Simulation summary

EV93 gives cubic Sr₂UZnO₆ [Fm3̄m] (remark: doubtful) a hole mass (harmonic mean over directions) of 1.344 m_e.

r2SCAN+D3(BJ) gives orthorhombic ordered Mg₀.₅Cd₀.₅Se [Amm2] a hole mass (harmonic mean over directions) of 0.784 m_e.

r2SCAN meta-GGA predicts that hexagonal Pb₃S₂Se [P6₃/mmc] has a hole mass (harmonic mean over directions) of 0.281 m_e.

r2SCAN+D3(BJ) predicts that triclinic C₅₀H₄₈N₆Se₂ [P1̄] has a hole mass (harmonic mean over directions) of 2.406 m_e, a shear modulus (Hill average) of 3.44 GPa, a Young's modulus (Hill average) of 9.12 GPa and a Poisson's ratio (Hill average) of 0.326.

HSE06 hybrid DFT predicts that orthorhombic Nb₂SbO₇F [Cmmm] (+3% isotropic strain within the (001) plane) (remark: doubtful) has a hole mass (harmonic mean over directions) of 2.309 m_e.

rVV10 predicts that monoclinic C₇H₇NO₂Se₄ [P2₁/c] has a hole mass (harmonic mean over directions) of 2.316 m_e, a shear modulus (Hill average) of 7.97 GPa, a Young's modulus (Hill average) of 20.57 GPa and a Poisson's ratio (Hill average) of 0.291.

GGA-PBEsol predicts that Na4C4P3N [Pmm2] (remark: doubtful) has a hole mass (harmonic mean over directions) of 1.224 m_e.

r2SCAN meta-GGA predicts that SrCaNI [R-3m] (remark: doubtful) has a hole mass (harmonic mean over directions) of 3.428 m_e.

GGA-PBEsol gives titanite-type CaGe₂O₅ [C2/c] (+2.4% isotropic strain within the (100) plane) (remark: doubtful) a hole mass (harmonic mean over directions) of 2.461 m_e.

rev-vdW-DF2 gives rhombohedral LaH₂Br [R3̄m] ([112̄0]–[0001] shear strain: +1.5%) a hole mass (harmonic mean over directions) of 0.605 m_e, an energy relative to the unstrained cell of 0.126 meV/atom and a shear stress of 0.146 GPa.

PBEsol+D3(BJ) gives triclinic C₂₂H₁₀Cl₄N₂ [P1̄] (under 4 GPa pressure) (remark: doubtful) a hole mass (harmonic mean over directions) of 1.473 m_e.

DFT-LDA gives orthorhombic LiGeN [Pnma] a hole mass (harmonic mean over directions) of 1.052 m_e.

r2SCAN+D3(BJ) predicts that triclinic C₅H₄N₂O₃S₂ [P1̄] (under 1 GPa pressure) has a hole mass (harmonic mean over directions) of 1.693 m_e.

SCAN gives hexagonal titanium disulfide (TiS₂) [P6₃mc] (remark: doubtful: the gap is so narrow that the bands may be inverted) a hole mass (harmonic mean over directions) of 0.226 m_e.

GGA-PBEsol gives a sheet of hafnium disulfide (HfS₂) a hole mass (harmonic mean over directions) of 0.239 m_e.

GGA-PBEsol predicts that palmierite-type strontium orthovanadate (+2% isotropic strain within the (101̄0) plane) has a hole mass (harmonic mean over directions) of 1.927 m_e, an energy relative to the unstrained cell of 5.290 meV/atom and a mean in-plane stress, positive in tension of 3.080 GPa.

r2SCAN meta-GGA gives orthorhombic KAg₃ZrSe₂S₂ [Cmm2] (+2% isotropic strain within the (001) plane) a hole mass (harmonic mean over directions) of 0.800 m_e, an energy relative to the unstrained cell of 3.922 meV/atom and a mean in-plane stress, positive in tension of 1.137 GPa.

r2SCAN meta-GGA predicts that monoclinic Ag₂CdSiS₂Se₂ [C2] (under uniaxial strain of +0.8% in the [010] direction) has a hole mass (harmonic mean over directions) of 1.030 m_e, an energy relative to the unstrained cell of 0.127 meV/atom and a uniaxial stress, positive in tension of 0.236 GPa.

GGA-PBEsol gives monoclinic germanium dioxide (GeO₂) [C2/m] (remark: doubtful) a hole mass (harmonic mean over directions) of 3.590 m_e.

GGA-PBEsol predicts that orthorhombic V₂MoO₈ [Cmm2] has a hole mass (harmonic mean over directions) of 1.881 m_e.

HSE06 hybrid DFT predicts that rhombohedral CsSbTe₂ [R3m] ([0001]–[112̄0] shear strain: +2.4%) (remark: doubtful) has a hole mass (harmonic mean over directions) of 1.294 m_e.

EV93 gives monoclinic CH₇N₇O₄ [Pc] (under 2 GPa pressure) (remark: doubtful) a hole mass (harmonic mean over directions) of 4.816 m_e.

DFT-LDA predicts that rhombohedral CBrAs [R3m] (-0.5% isotropic strain within the (0001) plane) has a hole mass (harmonic mean over directions) of 0.685 m_e, an energy relative to the unstrained cell of 0.238 meV/atom and a mean in-plane stress, positive in tension of -0.134 GPa.

GGA-PBEsol gives orthorhombic Ga₅N₃O₃ [Pmm2] (remark: doubtful) a hole mass (harmonic mean over directions) of 2.164 m_e.